| Compound | Space group | Method | ΔE_f [eV atom⁻¹] |
|---|---|---|---|
| Li2MgSnSe4 | P2/m | HSE06 hybrid DFT | -1.00 |